Fe3Cr2P6TeO24 (R3) | r²SCAN+U shifted to the HSE06 gap | calculated onset above band gap: 1.20 eV | onset of direct absorption at 10 per μm: 3.22 eV | direct absorption at 589 nm: 0.00 per μm | efficiency of an ideal solar cell 0.5 μm thick by direct absorption: 2.7 %
Fr2RbNbTe4 (I-42m) | r²SCAN+rVV10 shifted to the HSE06 gap | calculated onset above band gap: 0.02 eV | onset of direct absorption at 10 per μm: 2.32 eV | direct absorption at 589 nm: 5.9 per μm | efficiency of an ideal solar cell 0.5 μm thick by direct absorption: 24.6 %
Na4CrTi3S8 (R3m, rhombohedral) | r²SCAN shifted to the HSE06 gap | calculated onset above band gap: 0.40 eV | onset of direct absorption at 10 per μm: 2.00 eV | direct absorption at 589 nm: 29 per μm | efficiency of an ideal solar cell 0.5 μm thick by direct absorption: 20.8 %
InSbO4 (indium antimonate) (I41md, tetragonal) | r²SCAN shifted to the HSE06 gap | calculated onset above band gap: 0.54 eV | onset of direct absorption at 10 per μm: 4.32 eV | direct absorption at 589 nm: 0.00 per μm | efficiency of an ideal solar cell 0.5 μm thick by direct absorption: 6.2 %
K2Mg2BiSb (P4mm, tetragonal) | r²SCAN shifted to the HSE06 gap + SOC | calculated onset above band gap: 0.21 eV | onset of direct absorption at 10 per μm: 2.24 eV | direct absorption at 589 nm: 6.1 per μm | efficiency of an ideal solar cell 0.5 μm thick by direct absorption: 27.4 %
Ge3S2Cl2 (C2/m, monoclinic) | r²SCAN+rVV10 shifted to the HSE06 gap | calculated onset above band gap: 0.69 eV | onset of direct absorption at 10 per μm: 2.54 eV | direct absorption at 589 nm: 0.48 per μm | efficiency of an ideal solar cell 0.5 μm thick by direct absorption: 12.2 %
Na2Ca3PaTe6 (C2/m) | r²SCAN+rVV10 shifted to the HSE06 gap | calculated onset above band gap: 1.26 eV | onset of direct absorption at 10 per μm: 3.74 eV | direct absorption at 589 nm: 0.00 per μm | efficiency of an ideal solar cell 0.5 μm thick by direct absorption: 3.5 %
SiAsSe3 (R-3, rhombohedral) | r²SCAN+rVV10 shifted to the HSE06 gap | calculated onset above band gap: 0.44 eV | onset of direct absorption at 10 per μm: 2.58 eV | direct absorption at 589 nm: 0.65 per μm | efficiency of an ideal solar cell 0.5 μm thick by direct absorption: 16.5 %
Tl2Pb2Se3 (C2/m, monoclinic) | r²SCAN+rVV10 shifted to the HSE06 gap | calculated onset above band gap: 0.75 eV | onset of direct absorption at 10 per μm: 1.85 eV | direct absorption at 589 nm: 25 per μm | efficiency of an ideal solar cell 0.5 μm thick by direct absorption: 11.3 %
Y3RuO7 (Amm2, orthorhombic) | r²SCAN shifted to the HSE06 gap | calculated onset above band gap: 0.25 eV | onset of direct absorption at 10 per μm: 3.01 eV | direct absorption at 589 nm: 0.00 per μm | efficiency of an ideal solar cell 0.5 μm thick by direct absorption: 10.2 %
Ca2MgIrO6 (C2/m, monoclinic) | r²SCAN shifted to the HSE06 gap | calculated onset above band gap: 0.40 eV | onset of direct absorption at 10 per μm: 2.21 eV | direct absorption at 589 nm: 4.7 per μm | efficiency of an ideal solar cell 0.5 μm thick by direct absorption: 18.2 %
KCuPu2S4 (Cmcm, orthorhombic) | r²SCAN shifted to the HSE06 gap | calculated onset above band gap: 0.03 eV | onset of direct absorption at 10 per μm: 1.60 eV | direct absorption at 589 nm: 11 per μm | efficiency of an ideal solar cell 0.5 μm thick by direct absorption: 31.8 %